Computed values

hydroxylated α-cristobalite SiO₂(101) (single silanols, 4.9 OH/nm²), N atom (in a molecule with no bond to the surface; bonded to 2 C and Mo; accepting an H bond from O; one of 2 alike) of intact adsorbed Mo(NtBu)2(NMe2)2, θ = 0.61 nm⁻² | r²SCAN ΔSCF on r²SCAN+rVV10 geometries (remark: its lab check passed, but had no case like this) | BE(N 1s) relative to E_vac of the surface prior to adsorption (single-line experimental calibration) 403.92 eV
surface reaction H₂O_ads → OH_ads + H_ads on Ru(0001) with 2.9 × 10¹⁴ cm⁻² of preadsorbed CH₂CHCH₂, 1.02 nm² surface supercell | r²SCAN+rVV10//rev-vdW-DF2 (remark: not checked against measurements) | reaction energy relative to isolated adsorbed species, without coadsorbate interactions -0.73 eV
rhodium aluminide in Pm-3m, Ni diffusion by exchange with a vacancy, Rh-substitutional, in a pair with V_Rh, rich limits at Δμi = 0 or zero vacancy formation energy, whichever is reached first, without other compounds | RPBE on r²SCAN geometries (remark: the same calculation in r2SCAN missed its lab check; an upper bound; diffusion in real samples may be far faster) | Q with thermal equilibrium vacancies (Rh-rich limit) 4.63 eV | Q with thermal equilibrium vacancies (Al-rich limit) 3.05 eV
amorphous phase of In-Ga-Zn-O with 2:1:1 cation stoichiometry, In atom (bonded to 7 O; 3.69 Å from the defect) at an O vacancy (charge 0; the missing O was bonded to 1 In and 2 Ga; nearest metals Ga at 1.1 Å, Ga at 1.7 Å, In at 2.6 Å, In at 3.0 Å and Zn at 3.3 Å) | r²SCAN (remark: such values missed their lab check, which had only other elements; a learned potential made the glass) | nuclear quadrupole interaction constant C_Q(¹¹⁵In) 227 MHz | asymmetry parameter η of the electric field gradient tensor 0.87
a-SrTiO₃, reaction Ti-O + H2 → Ti-H + H-O of one molecule with one Ti-O bond, at one 1.79 Å bond between the attacked Ti (bonded to 5 O) and the leaving O (bonded to 1 Ti and 3 Sr, at 108°, 119° and 131° to the bond), selected for its low transition state | PBE0-D3(BJ) on r²SCAN+rVV10 geometries (remark: a learned potential made the glass; reducing the cations instead may be far more favourable; the attacked bond doesn't fully break) | calculated Eg (Γ point, TS) 5.35 eV | calculated Eg (supercell, Γ, product state) 5.10 eV
bare β-Si3N4(0001), Ti atom (bonded to 4 O, and to N of the surface) of intact adsorbed Ti(OiPr)4, coverage 0.67 per nm² | r²SCAN ΔSCF on r²SCAN+rVV10 geometries (remark: its lab check passed, but had no case like this; the surface is metastable, as it has a lower form; its calibration, in a metal, may not carry over; less sure, as electrons probably drifted into a level that the hole pulls down; less sure for a transition metal in a compound) | BE(Ti 2p3/2) relative to E_vac of the surface prior to adsorption (single-line experimental calibration) 463.05 eV
one additional Cl atom incorporated in an amorphous Ti₄₂Si₈N₅₀ matrix, mean of per-cell values, not corrected for tunneling | r²SCAN + harmonic transition-state theory (remark: not checked against measurements; a most stable site has a host atom moved to another place, and a lower one may have been missed; the glass itself settled at a site, which makes this unsure; a site's energy may be too low, if the glass itself settled; the glass itself settled at a saddle, which makes this unsure; mostly host atoms move at a saddle, so the prefactor is poor; for H in metallic glasses such barriers are mostly above the measured ones; a learned potential made the glass; may be off by several orders of magnitude) | common logarithm of the diffusion coefficient D (m² s⁻¹) at 25 °C -76.2 | common logarithm of the diffusion coefficient D (m² s⁻¹) at 100 °C -62.2 | common logarithm of the diffusion coefficient D (m² s⁻¹) at 400 °C -37.6
beta-Ga2O3 in C2/m, Zn on Ga's site, on the Ga site with 4 O neighbours at a mean 1.84 Å, net spin 1 μB at charge 0 and 0 μB at charge -1, in a metastable form at charge -1 | HISS (remark: such values missed their lab check) | FWHM at 0 K of the luminescence from electron capture by a centre of charge 0 0.60 eV